First-principles data

[Cu(C₂H₈N₂)₂(H₂O)₂]2+ in water, octahedral, doublet, ligand bound by 4 amine N; ligand, in any protonation state: ethylenediamine by ωB97M-V/SMD//B3LYP-D4 with no outer waters → WBI of the Cu–N bond to the ligand's amino group 0.23, Wiberg bond index between copper and the aqua ligand 0.04
aqueous [Cu(C₂H₇NO)(OH)] complex, linear, singlet, ligand bound by 1 amine N, protonated at alcohol O; ligand, in any protonation state: ethanolamine by ωB97M-V/SMD//B3LYP-D4 with no outer waters → WBI of the Cu–N bond to the ligand's amino group 0.27, Wiberg bond order of the Cu–hydroxide bond 0.30
aqueous [Cu(C3H6NO2)(H2O)], distorted T-shaped, singlet, ligand bound by 1 amine N and 1 carboxyl O; ligand, in any protonation state: L-alaninate by ωB97M-V/SMD//B3LYP-D4 with no outer waters → WBI of the Cu–N bond to the ligand's amino group 0.25, Wiberg bond index (WBI) for Cu–O(carboxyl) 0.07, Wiberg bond index between copper and the aqua ligand 0.18